Computed values

formula & space group & functional & result \\
\hline
Co₆O₅F₇ & P1, triclinic & r²SCAN+U & hole effective mass at 2° from the c axis 2.6 m₀; mh* (6° from a*) 6.6 m₀; mh* (10° from b*) 13 m₀ \\
BiCmO₃ & C2/m, monoclinic & HSE06 hybrid DFT & calculated lowest direct bandgap 3.07 eV; bandgap calculated with spin–orbit coupling (SOC) 2.22 eV \\
RhAu₄Zn₅ & P4/mmm, tetragonal & r2SCAN meta-GGA & Im ε_inter at ħω = 0.5 eV 122; Im ε_inter at ħω = 0.75 eV 56; Im ε_inter at ħω = 1 eV 38; Im ε_inter at ħω = 1.25 eV 23; Im ε_inter at ħω = 1.5 eV 17; Im ε_inter at ħω = 2 eV 9.8 \\
AgHfCl₆ & C2/m, monoclinic & r²SCAN+rVV10 & distance to the convex hull 59 meV/atom; atomisation energy per atom 3.73 eV/atom; ρ_calc 3.79 g cm⁻³; formation energy with SOC -1.511 eV/atom \\